WCoB (P21/m) by r2SCAN → mean Bader charge (W) 1.02 e, mean Bader charge (Co) -0.17 e, mean Bader charge (B) -0.85 e
K2PaI8 (C2/m) by r2SCAN+rVV10 → mean Bader charge (K) 0.84 e, mean Bader charge (Pa) 2.14 e, mean Bader charge (I) -0.48 e
Cs2MgVCl6 (P-3m1) by r2SCAN+U+rVV10 → mean Bader charge (Cs) 0.88 e, mean Bader charge (Mg) 1.73 e, mean Bader charge (V) 1.41 e, mean Bader charge (Cl) -0.82 e
Cs3U3NpS8 (R-3m) by r2SCAN+rVV10 → mean Bader charge (Cs) 0.80 e, mean Bader charge (U) 1.99 e, mean Bader charge (Np) 1.88 e, mean Bader charge (S) -1.28 e
BaMg4AgZn2 (R-3m) by r2SCAN → mean Bader charge (Ba) 1.08 e, mean Bader charge (Mg) 1.21 e, mean Bader charge (Ag) -2.29 e, mean Bader charge (Zn) -1.81 e
HfTiSn (P-62m) by r2SCAN → mean Bader charge (Hf) 1.04 e, mean Bader charge (Ti) 0.95 e, mean Bader charge (Sn) -1.99 e
ScHf2As3 (C2/m) by r2SCAN → mean Bader charge (Sc) 1.60 e, mean Bader charge (Hf) 1.67 e, mean Bader charge (As) -1.65 e
Y3IrPd2 (Cmmm) by r2SCAN → mean Bader charge (Y) 1.67 e, mean Bader charge (Ir) -2.04 e, mean Bader charge (Pd) -1.48 e
NaCdSb (Pnma) by r2SCAN+rVV10 → mean Bader charge (Na) 0.84 e, mean Bader charge (Cd) 0.23 e, mean Bader charge (Sb) -1.07 e
C8H11N5O3 (P-1) by r2SCAN+rVV10 → mean Bader charge (C) 1.00 e, mean Bader charge (H) 0.21 e, mean Bader charge (O) -1.25 e, mean Bader charge (N) -1.31 e
Y6As2P3Se (C2/m) by r2SCAN → mean Bader charge (Y) 1.83 e, mean Bader charge (As) -1.85 e, mean Bader charge (P) -1.94 e, mean Bader charge (Se) -1.48 e
LaSnSb2 (C2221) by r2SCAN+rVV10 → mean Bader charge (La) 1.49 e, mean Bader charge (Sn) -0.01 e, mean Bader charge (Sb) -0.74 e